Simulation summary

thermal ALD of PtSi on Si-terminated PtSi(011) (axes b < a < c) from Pt(CH3)2(CO)2, then SiH4, doses: 10 Pa for 2 s then 100 Pa for 10 s, with 5 s purges | a mean-field microkinetic model on RPBE//rev-vdW-DF2 (worse than guessing on published processes) (remark: this model missed its lab check; growth from the precursor alone may be false; the model has no sink for the precursor's carbon, so any that stays limits growth; saturation is unsure, as dense layers rebuild the surface; no growth of PtSi, with solid C favoured; that may be false, as this functional puts deposition too far uphill) | net GPC (Pt, 200 °C): 0.00 atoms/nm² | net GPC (Si, 200 °C): 0.00 atoms/nm²